{"compound": "amorphous phase of In-Ga-Zn-O with 4:1:1 cation stoichiometry", "system": "In atom (with a share of the trapped electrons; neighbours O at 2.19, 2.21, 2.24, 2.30 and 2.42 Å; nearest metal In at 2.86 Å; 2.58 Å from the defect) at an O vacancy holding one H (charge -1; as H on metal; the missing O was bonded to 3 In; nearest metals In at 1.4 Å, In at 2.2 Å, In at 2.6 Å, In at 3.6 Å and Ga at 3.8 Å)", "method": "HSE06 on r²SCAN geometries", "remark": "such values missed their lab check, which had only other elements; a learned potential made the glass; metals trap two of the electrons, and in HSE06 such forms are almost never as stable as charge +1; includes a lasting rearrangement of the glass; the sign means little, as η is near 1", "indium-115 quadrupolar coupling C_Q [MHz]": 240, "η_Q": 0.89}
{"compound": "amorphous In-Ga-O with In:Ga = 3:1", "system": "In atom (bonded to 5 O at 2.04 to 2.26 Å), quenched structure 8, no defects", "method": "r2SCAN", "remark": "such values missed their lab check, which had only other elements; a learned potential made the glass", "indium-115 quadrupolar coupling C_Q [MHz]": 196, "η_Q": 0.52}
{"compound": "amorphous In-Ga oxide (In:Ga = 2:1)", "system": "In atom (bonded to 5 O; 2.89 Å from the defect) at interstitial H (charge -1; as a hydroxyl; nearest metals In at 2.8 Å, In at 2.9 Å, Ga at 2.9 Å, In at 3.0 Å and In at 3.1 Å)", "method": "LAK on r²SCAN geometries", "remark": "such values missed their lab check, which had only other elements; a learned potential made the glass; metals trap two of the electrons, and in HSE06 such forms are almost never as stable as charge +1; includes a lasting rearrangement of the glass", "indium-115 quadrupolar coupling C_Q [MHz]": -205}
{"compound": "amorphous In-Zn-O with In:Zn = 1:2", "system": "In atom (bonded to 6 O at 2.13 to 2.23 Å), quenched structure 7, no defects", "method": "r2SCAN", "remark": "such values missed their lab check, which had only other elements; a learned potential made the glass", "indium-115 quadrupolar coupling C_Q [MHz]": 80, "η_Q": 0.57}
{"compound": "amorphous phase of In-Ga-Zn-O with 2:1:1 cation stoichiometry", "system": "In atom (bonded to 5 O; to 6 O without the defect; 2.35 Å from the defect) at an O vacancy (charge 0; the missing O was bonded to 2 In, 1 Ga and 1 Zn; nearest metals Ga at 2.2 Å, Zn at 2.2 Å, In at 2.3 Å, In at 2.6 Å and In at 3.0 Å)", "method": "r2SCAN", "remark": "such values missed their lab check, which had only other elements; a learned potential made the glass; includes a lasting rearrangement of the glass", "indium-115 quadrupolar coupling C_Q [MHz]": 163, "η_Q": 0.79}
{"compound": "amorphous phase of In-Ga-Zn-O with 10:1:1 cation stoichiometry", "system": "In atom (bonded to 6 O at 2.05 to 2.40 Å), quenched structure 7, no defects", "method": "HSE06 on r²SCAN geometries", "remark": "such values missed their lab check, which had only other elements; a learned potential made the glass", "indium-115 quadrupolar coupling C_Q [MHz]": -394}
{"compound": "amorphous phase of In-Ga-Zn-O with 3:1:1 cation stoichiometry", "system": "In atom (bonded to 6 O and 1 H; to 6 O without the defect; 2.11 Å from the defect) at an O vacancy with one H 2.8 Å away (charge -1; as H on metal; the missing O was bonded to 3 In; the metals nearest to the vacant site are In at 1.6 Å, In at 1.8 Å, In at 2.3 Å, In at 3.2 Å and Ga at 3.6 Å)", "method": "HSE06 on r²SCAN geometries", "remark": "such values missed their lab check, which had only other elements; a learned potential made the glass; it may ionize in a larger cell; metals trap two of the electrons, and in HSE06 such forms are almost never as stable as charge +1", "indium-115 quadrupolar coupling C_Q [MHz]": 207}
{"compound": "amorphous In-Ga-O with In:Ga = 1:1", "system": "In atom (bonded to 5 O at 2.12 to 2.26 Å), quenched structure 5, no defects", "method": "HSE06 on r²SCAN geometries", "remark": "such values missed their lab check, which had only other elements; a learned potential made the glass; the sign means little, as η is near 1", "indium-115 quadrupolar coupling C_Q [MHz]": -262}
{"compound": "amorphous phase of In-Ga-Zn-O with 1:2:1 cation stoichiometry", "system": "In atom (neighbours O at 2.13, 2.15, 2.22, 2.36 and 2.64 Å; H at 1.70 Å; nearest metal Zn at 2.87 Å; 1.7 Å from the defect) at interstitial H (charge -1; as H on metal; nearest metals In at 1.7 Å, Ga at 2.5 Å, Ga at 3.1 Å, Ga at 3.1 Å and In at 3.2 Å)", "method": "LAK on r²SCAN geometries", "remark": "such values missed their lab check, which had only other elements; a learned potential made the glass; usually not the lowest form at this charge", "indium-115 quadrupolar coupling C_Q [MHz]": -474, "η_Q": 0.56}
{"compound": "amorphous In-Zn-O with In:Zn = 2:1", "system": "In atom (bonded to 5 O at 2.03 to 2.22 Å), quenched structure 3, no defects", "method": "r2SCAN", "remark": "such values missed their lab check, which had only other elements; a learned potential made the glass", "indium-115 quadrupolar coupling C_Q [MHz]": 341, "η_Q": 0.17}
{"compound": "amorphous In-Ga oxide (In:Ga = 1:2)", "system": "In atom (bonded to 5 O; 3.33 Å from the defect) at an O vacancy (charge +2; the missing O was bonded to 3 Ga; nearest metals Ga at 1.9 Å, Ga at 2.1 Å, Ga at 2.4 Å, Ga at 3.1 Å and In at 3.3 Å)", "method": "r2SCAN", "remark": "such values missed their lab check, which had only other elements; a learned potential made the glass", "indium-115 quadrupolar coupling C_Q [MHz]": 253, "η_Q": 0.86}
{"compound": "amorphous phase of In-Ga-Zn-O with 3:2:1 cation stoichiometry", "system": "In atom (bonded to 6 O at 2.03 to 2.48 Å), quenched structure 5, no defects", "method": "r2SCAN", "remark": "such values missed their lab check, which had only other elements; a learned potential made the glass", "indium-115 quadrupolar coupling C_Q [MHz]": 299, "η_Q": 0.89}
{"compound": "amorphous In-Zn-O with In:Zn = 5:1", "system": "In atom (bonded to 6 O; to 5 O without the defect; 2.86 Å from the defect) at interstitial H (charge -1; as a hydroxyl; nearest metals In at 2.5 Å, In at 2.5 Å, In at 2.6 Å, In at 2.9 Å and In at 2.9 Å)", "method": "r2SCAN", "remark": "such values missed their lab check, which had only other elements; a learned potential made the glass; the structure isn't a minimum in HSE06; it may ionize in a larger cell; metals trap two of the electrons, and in HSE06 such forms are almost never as stable as charge +1; includes a lasting rearrangement of the glass", "indium-115 quadrupolar coupling C_Q [MHz]": -171, "η_Q": 0.24}
{"compound": "amorphous In-Zn oxide (In:Zn = 1:1)", "system": "In atom (bonded to 5 O at 2.09 to 2.32 Å), defect-free, quenched sample 5", "method": "r2SCAN", "remark": "such values missed their lab check, which had only other elements; a learned potential made the glass", "indium-115 quadrupolar coupling C_Q [MHz]": -203, "η_Q": 0.81}
{"compound": "amorphous In-Ga-Zn oxide (In:Ga:Zn = 2:3:1)", "system": "In atom (bonded to 6 O; to 5 O without the defect; 3.65 Å from the defect) at an O vacancy holding two H (charge 0; as two H on metals; the missing O was bonded to 1 In and 2 Ga; nearest metals Ga at 1.8 Å, In at 2.2 Å, Ga at 2.4 Å, Ga at 3.4 Å and Ga at 3.8 Å)", "method": "LAK on r²SCAN geometries", "remark": "such values missed their lab check, which had only other elements; a learned potential made the glass", "indium-115 quadrupolar coupling C_Q [MHz]": -322}
{"compound": "amorphous In-Zn-O with In:Zn = 1:3", "system": "In atom (bonded to 5 O; to 6 O without the defect; 2.17 Å from the defect) at an O vacancy holding one H (charge -1; as H on metal; the missing O was bonded to 1 In and 3 Zn; nearest metals Zn at 1.5 Å, Zn at 1.9 Å, In at 2.2 Å, Zn at 2.7 Å and Zn at 2.9 Å)", "method": "HSE06 on r²SCAN geometries", "remark": "such values missed their lab check, which had only other elements; a learned potential made the glass; it may ionize in a larger cell; metals trap two of the electrons, and in HSE06 such forms are almost never as stable as charge +1", "indium-115 quadrupolar coupling C_Q [MHz]": -279}
{"compound": "amorphous In-Ga-O with In:Ga = 1:5", "system": "In atom (bonded to 5 O; 3.20 Å from the defect) at interstitial H (charge -1; as H on metal; nearest metals In at 1.8 Å, In at 2.0 Å, Ga at 2.8 Å, Ga at 2.8 Å and In at 3.2 Å)", "method": "LAK on r²SCAN geometries", "remark": "such values missed their lab check, which had only other elements; a learned potential made the glass; usually not the lowest form at this charge; includes a lasting rearrangement of the glass", "indium-115 quadrupolar coupling C_Q [MHz]": -264}
{"compound": "amorphous In2O3", "system": "In atom (bonded to 5 O at 2.08 to 2.21 Å), defect-free, quenched sample 6", "method": "r2SCAN", "remark": "such values missed their lab check, which had only other elements; a learned potential made the glass; the sign means little, as η is near 1", "indium-115 quadrupolar coupling C_Q [MHz]": 106, "η_Q": 0.97}
{"compound": "amorphous phase of In-Ga-Zn-O with 5:1:3 cation stoichiometry", "system": "In atom (bonded to 5 O and 1 H; to 6 O without the defect; 2.11 Å from the defect) at an O vacancy holding one H (charge -1; as H on metal; the missing O was bonded to 2 In, 1 Ga and 1 Zn; nearest metals Ga at 1.8 Å, In at 2.1 Å, In at 2.2 Å, Zn at 2.2 Å and In at 3.5 Å)", "method": "r2SCAN", "remark": "such values missed their lab check, which had only other elements; a learned potential made the glass; it may ionize in a larger cell; metals trap two of the electrons, and in HSE06 such forms are almost never as stable as charge +1", "indium-115 quadrupolar coupling C_Q [MHz]": 72, "η_Q": 0.08}
{"compound": "amorphous phase of In-Ga-Zn-O with 1:4:1 cation stoichiometry", "system": "In atom (bonded to 6 O; 2.80 Å from the defect) at interstitial H (charge -1; as a hydroxyl; nearest metals Ga at 2.3 Å, Zn at 2.6 Å, Ga at 2.6 Å, In at 2.8 Å and Zn at 2.9 Å)", "method": "HSE06 on r²SCAN geometries", "remark": "such values missed their lab check, which had only other elements; a learned potential made the glass; metals trap two of the electrons, and in HSE06 such forms are almost never as stable as charge +1; includes a lasting rearrangement of the glass", "indium-115 quadrupolar coupling C_Q [MHz]": -209}
{"compound": "amorphous phase of In-Ga-Zn-O with 1:1:4 cation stoichiometry", "system": "In atom (bonded to 4 O at 2.03 to 2.10 Å), quenched structure 5, no defects", "method": "HSE06 on r²SCAN geometries", "remark": "such values missed their lab check, which had only other elements; a learned potential made the glass", "indium-115 quadrupolar coupling C_Q [MHz]": -196}
{"compound": "amorphous phase of In-Ga-Zn-O with 5:1:6 cation stoichiometry", "system": "In atom (bonded to 5 O; 3.81 Å from the defect) at an O vacancy holding two H (charge +2; as one H on metal and a hydroxyl; the missing O was bonded to 2 In and 1 Ga; nearest metals Ga at 1.8 Å, In at 2.3 Å, In at 2.4 Å, Zn at 3.4 Å and Zn at 3.7 Å)", "method": "LAK on r²SCAN geometries", "remark": "such values missed their lab check, which had only other elements; a learned potential made the glass", "indium-115 quadrupolar coupling C_Q [MHz]": 319}
{"compound": "amorphous phase of In-Ga-Zn-O with 2:1:3 cation stoichiometry", "system": "In atom (with a share of the trapped electrons; neighbours O at 2.18, 2.24, 2.30 and 2.30 Å; nearest metal Zn at 3.05 Å; 1.75 Å from the defect) at an O vacancy (charge 0; the missing O was bonded to 2 In and 1 Zn; nearest metals In at 1.7 Å, In at 2.2 Å, Zn at 2.4 Å, In at 3.0 Å and In at 3.1 Å)", "method": "r2SCAN", "remark": "such values missed their lab check, which had only other elements; a learned potential made the glass", "indium-115 quadrupolar coupling C_Q [MHz]": -185, "η_Q": 0.56}
{"compound": "amorphous In-Zn-O with In:Zn = 1:5", "system": "In atom (bonded to 5 O; to 4 O without the defect; 2.88 Å from the defect) at interstitial H (charge +1; as a hydroxyl; nearest metals Zn at 2.4 Å, Zn at 2.4 Å, Zn at 2.5 Å, In at 2.7 Å and Zn at 2.7 Å)", "method": "r2SCAN", "remark": "such values missed their lab check, which had only other elements; a learned potential made the glass", "indium-115 quadrupolar coupling C_Q [MHz]": -281, "η_Q": 0.81}